- cubic Na$_6$O(SO$_4$)$_2$ (space group Fm$\bar{3}$m, no. 225), 300 K: r²SCAN lattice thermal conductivity 3.0 W/(m K), isotopically pure lattice thermal conductivity 3.0 W/(m K), lattice thermal conductivity in 100 nm grains 2.6 W/(m K), lattice thermal diffusivity 1.3 mm²/s, isochoric heat capacity 2.32 MJ/(m³ K), heat capacity weighted anharmonic linewidth percent of frequency 3.1
- YCoB2 (space group Pnma), at 300 K: r²SCAN lattice thermal conductivity (a) 24 W/(m K), lattice thermal conductivity (b) 28 W/(m K), lattice thermal conductivity (c) 26 W/(m K)
- tetragonal CuGa$_3$As$_2$Te$_2$ (space group P$\bar{4}$m2, no. 115), 600 K: r2SCAN+rVV10 lattice thermal conductivity (a) 6.8 W/(m K), lattice thermal conductivity (b) 6.8 W/(m K), lattice thermal conductivity (c) 4.4 W/(m K)
- Li2SnTeO6 (space group Pnn2), at 300 K: r²SCAN lattice thermal conductivity 3.0 W/(m K), isotopically pure lattice thermal conductivity 3.0 W/(m K), lattice thermal conductivity in 100 nm grains 2.3 W/(m K), lattice thermal diffusivity 1.1 mm²/s, isochoric heat capacity 2.78 MJ/(m³ K), heat capacity weighted anharmonic linewidth percent of frequency 5.4
- orthorhombic cobalt(II) niobate (space group Pbcn, no. 60), 300 K: r2SCAN+U lattice thermal conductivity 5.5 W/(m K), isotopically pure lattice thermal conductivity 5.5 W/(m K), lattice thermal conductivity in 100 nm grains 4.0 W/(m K), lattice thermal diffusivity 2.0 mm²/s, isochoric heat capacity 2.75 MJ/(m³ K), heat capacity weighted anharmonic linewidth percent of frequency 2.0
- low-temperature tetragonal La$_2$NiO$_4$, 300 K: r2SCAN+U lattice thermal conductivity (a) 2.8 W/(m K), lattice thermal conductivity (b) 2.8 W/(m K), lattice thermal conductivity (c) 2.9 W/(m K)
- monoclinic MnAuO$_3$ (space group P2$_1$/m, no. 11), 600 K: r2SCAN+U lattice thermal conductivity 11 W/(m K), isotopically pure lattice thermal conductivity 11 W/(m K), lattice thermal conductivity in 100 nm grains 7.5 W/(m K), lattice thermal diffusivity 3.7 mm²/s, isochoric heat capacity 2.93 MJ/(m³ K), heat capacity weighted anharmonic linewidth percent of frequency 2.0
- orthorhombic Ba$_3$SiS$_5$ (space group Pnma, no. 62), 300 K: r2SCAN+rVV10 lattice thermal conductivity 1.2 W/(m K), isotopically pure lattice thermal conductivity 1.2 W/(m K), lattice thermal conductivity in 100 nm grains 0.86 W/(m K), lattice thermal diffusivity 0.82 mm²/s, isochoric heat capacity 1.40 MJ/(m³ K), heat capacity weighted anharmonic linewidth percent of frequency 3.0
- orthorhombic MgZnPdO$_4$ (space group Imma, no. 74), 600 K: r²SCAN lattice thermal conductivity 12 W/(m K), isotopically pure lattice thermal conductivity 12 W/(m K), lattice thermal conductivity in 100 nm grains 6.8 W/(m K), lattice thermal diffusivity 3.3 mm²/s, isochoric heat capacity 3.53 MJ/(m³ K), heat capacity weighted anharmonic linewidth percent of frequency 1.9
- monoclinic SrCr$_2$F$_6$ (space group C2/m, no. 12), 300 K: r2SCAN+U lattice thermal conductivity (a) 1.4 W/(m K), lattice thermal conductivity (b) 1.9 W/(m K), lattice thermal conductivity (c) 1.7 W/(m K)
- tetragonal BaGaAlS$_4$ (space group P4/nbm, no. 125), 300 K: r2SCAN+rVV10 lattice thermal conductivity 4.5 W/(m K), isotopically pure lattice thermal conductivity 4.5 W/(m K), lattice thermal conductivity in 100 nm grains 3.0 W/(m K), lattice thermal diffusivity 3.1 mm²/s, isochoric heat capacity 1.44 MJ/(m³ K), heat capacity weighted anharmonic linewidth percent of frequency 1.7
- In2GeS (space group I-42d), at 600 K: r2SCAN+rVV10 lattice thermal conductivity 3.5 W/(m K), isotopically pure lattice thermal conductivity 3.5 W/(m K), lattice thermal conductivity in 100 nm grains 2.2 W/(m K), lattice thermal diffusivity 2.3 mm²/s, isochoric heat capacity 1.49 MJ/(m³ K), heat capacity weighted anharmonic linewidth percent of frequency 2.4
- tetragonal RbGa$_3$ (space group I$\bar{4}$m2, no. 119), 600 K: r²SCAN lattice thermal conductivity (a) 0.79 W/(m K), lattice thermal conductivity (b) 0.79 W/(m K), lattice thermal conductivity (c) 0.90 W/(m K)
- MgFeIrO6 (space group P-31c), at 300 K: r2SCAN+U (remark: metallic, and in good metals electrons carry most of the heat; the lattice part leaves out scattering by electrons, so may be too high) lattice thermal conductivity (a) 5.7 W/(m K), lattice thermal conductivity (b) 5.7 W/(m K), lattice thermal conductivity (c) 5.6 W/(m K)
- hexagonal tellurium(VI) oxide (space group P6$_3$22, no. 182), 600 K: r²SCAN lattice thermal conductivity (a) 14 W/(m K), lattice thermal conductivity (b) 14 W/(m K), lattice thermal conductivity (c) 30 W/(m K)
- hexagonal Mg$_2$ZnBN$_3$ (space group P6$_3$/mmc, no. 194), 600 K: r²SCAN lattice thermal conductivity (a) 17 W/(m K), lattice thermal conductivity (b) 17 W/(m K), lattice thermal conductivity (c) 7.2 W/(m K)
- rhombohedral TiTa$_3$O$_6$ (space group R$\bar{3}$, no. 148), 600 K: r2SCAN+U lattice thermal conductivity (a) 4.6 W/(m K), lattice thermal conductivity (b) 4.6 W/(m K), lattice thermal conductivity (c) 5.6 W/(m K)
- orthorhombic BaRhF$_5$ (space group P2$_1$2$_1$2$_1$, no. 19), 300 K: r²SCAN lattice thermal conductivity (a) 1.3 W/(m K), lattice thermal conductivity (b) 1.4 W/(m K), lattice thermal conductivity (c) 1.3 W/(m K)
- ZrOSe (space group P213), at 300 K: r²SCAN lattice thermal conductivity 8.1 W/(m K), isotopically pure lattice thermal conductivity 8.4 W/(m K), lattice thermal conductivity in 100 nm grains 5.0 W/(m K), lattice thermal diffusivity 3.8 mm²/s, isochoric heat capacity 2.15 MJ/(m³ K), heat capacity weighted anharmonic linewidth percent of frequency 0.65
- Ca6ZrO8 (space group Fm-3m), at 600 K: r²SCAN lattice thermal conductivity 3.8 W/(m K), isotopically pure lattice thermal conductivity 3.8 W/(m K), lattice thermal conductivity in 100 nm grains 2.9 W/(m K), lattice thermal diffusivity 1.4 mm²/s, isochoric heat capacity 2.72 MJ/(m³ K), heat capacity weighted anharmonic linewidth percent of frequency 4.7
- chalcopyrite copper aluminum sulfide, 300 K: r²SCAN lattice thermal conductivity 7.0 W/(m K), isotopically pure lattice thermal conductivity 7.0 W/(m K), lattice thermal conductivity in 100 nm grains 2.5 W/(m K), lattice thermal diffusivity 3.6 mm²/s, isochoric heat capacity 1.95 MJ/(m³ K), heat capacity weighted anharmonic linewidth percent of frequency 2.4
- Cs2NaMnF6 (space group C2/m), at 300 K: r2SCAN+U lattice thermal conductivity (a) 1.1 W/(m K), lattice thermal conductivity (b) 1.1 W/(m K), lattice thermal conductivity (c) 0.96 W/(m K)
- monoclinic SmSnF$_7$ (space group P2$_1$/c, no. 14), 600 K: r²SCAN lattice thermal conductivity 1.3 W/(m K), isotopically pure lattice thermal conductivity 1.3 W/(m K), lattice thermal conductivity in 100 nm grains 1.2 W/(m K), lattice thermal diffusivity 0.52 mm²/s, isochoric heat capacity 2.60 MJ/(m³ K), heat capacity weighted anharmonic linewidth percent of frequency 7.5
- rhombohedral HgZnTe$_2$ (space group R3m, no. 160), 300 K: r2SCAN+rVV10 lattice thermal conductivity (a) 1.7 W/(m K), lattice thermal conductivity (b) 1.7 W/(m K), lattice thermal conductivity (c) 1.0 W/(m K)
- monoclinic LaAu$_2$(SO$_4$)$_4$ (space group C2/m, no. 12), 600 K: r²SCAN lattice thermal conductivity (a) 0.87 W/(m K), lattice thermal conductivity (b) 1.7 W/(m K), lattice thermal conductivity (c) 0.82 W/(m K)
- RbBS3 (space group P21/c), at 300 K: r²SCAN lattice thermal conductivity 0.96 W/(m K), isotopically pure lattice thermal conductivity 0.98 W/(m K), lattice thermal conductivity in 100 nm grains 0.87 W/(m K), lattice thermal diffusivity 0.68 mm²/s, isochoric heat capacity 1.40 MJ/(m³ K), heat capacity weighted anharmonic linewidth percent of frequency 3.3
- orthorhombic Ho$_3$GaS$_6$ (space group Cmc2$_1$, no. 36), 300 K: r²SCAN lattice thermal conductivity (a) 3.5 W/(m K), lattice thermal conductivity (b) 2.6 W/(m K), lattice thermal conductivity (c) 3.7 W/(m K)
- tetragonal SnMoO$_4$ (space group I4$_1$md, no. 109), 600 K: r²SCAN lattice thermal conductivity 12 W/(m K), isotopically pure lattice thermal conductivity 12 W/(m K), lattice thermal conductivity in 100 nm grains 8.2 W/(m K), lattice thermal diffusivity 3.7 mm²/s, isochoric heat capacity 3.26 MJ/(m³ K), heat capacity weighted anharmonic linewidth percent of frequency 2.1
- orthorhombic indium orthotantalate (space group Pnc2, no. 30), 300 K: r²SCAN lattice thermal conductivity (a) 12 W/(m K), lattice thermal conductivity (b) 11 W/(m K), lattice thermal conductivity (c) 8.9 W/(m K)
- Sr3CuIrO6 (space group C2/c), at 300 K: r²SCAN lattice thermal conductivity 4.7 W/(m K), isotopically pure lattice thermal conductivity 4.7 W/(m K), lattice thermal conductivity in 100 nm grains 3.4 W/(m K), lattice thermal diffusivity 1.9 mm²/s, isochoric heat capacity 2.50 MJ/(m³ K), heat capacity weighted anharmonic linewidth percent of frequency 1.9
- monoclinic potassium neodymium double tungstate (space group C2/m, no. 12), 600 K: r²SCAN lattice thermal conductivity (a) 1.7 W/(m K), lattice thermal conductivity (b) 1.5 W/(m K), lattice thermal conductivity (c) 1.7 W/(m K)
- ErNbO4 (space group C2/c), at 600 K: r²SCAN lattice thermal conductivity 2.8 W/(m K), isotopically pure lattice thermal conductivity 2.8 W/(m K), lattice thermal conductivity in 100 nm grains 2.4 W/(m K), lattice thermal diffusivity 0.89 mm²/s, isochoric heat capacity 3.18 MJ/(m³ K), heat capacity weighted anharmonic linewidth percent of frequency 5.2